| formula | space group | system | method | computed band gap [eV] | experiment |
|---|---|---|---|---|---|
| YNi₂In | P6₃/mmc | - | HSE | 0.00 | - |
| MgLaCuGa | F4̄3m | - | GGA-PBEsol | 0.00 | - |
| ordered Si₀.₅Sn₀.₅ | Fmmm | +1.6% biaxial strain parallel to (010) | HSE | 0.00 | - |
| hexagonal yttria | P3̄m1 | [0001], [112̄0] shear strain component = +5.4% | TASK | 5.62 | unstrained Y2O3 (cubic, Ia-3): band gap = 5.6 eV |
| LaYCu₂ | Amm2 | fixed LaYPd₂ cell | HISS | 0.00 | - |
| CaZnP | C2/m | - | GW (G0W0@r²SCAN) | 1.34 | - |
| NiAs-type MgSe | P63/mmc | - | HSE | 3.35 | MgSe (zincblende, F-43m): band gap = 4.0 eV |
| PbO (lead(II) oxide) | Pnma | -3% (100) biaxial strain, out-of-plane dimension fixed | TASK | 2.70 | unstrained PbO (α, P4/nmm): band gap = 1.96 eV (direct) |
| Sc₂S₂Se | Immm | - | revM06 | 3.72 | - |
| RuCuAl₆ | Fm3̄m | - | HSE | 0.00 | - |
| Ru₂CuAl₃ | P4/mmm | - | MS2 | 0.00 | - |
| Ge2Bi2Te3Se3 | Cm | - | evGW0@r²SCAN | 0.91 | - |
| BaSr₅Si₂O₁₀ | Fmm2 | - | optB88-vdW | 3.71 | - |
| 4H-SiC | P63mc | +2.4% uniaxial strain along [11-20], other dimensions held | r²SCAN | 2.39 | unstrained SiC (4H, P63mc): band gap = 3.26 eV (below 5 K) |
| ordered ZnSe₀.₅Te₀.₅ | Pmn2₁ | - | HSE | 1.96 | ZnSe0.5Te0.5 (alloy, F-43m): band gap = 2.12 eV |
| RbKAu₂SeS | Amm2 | +0.5% biaxial strain parallel to (001) | HSE | 2.85 | - |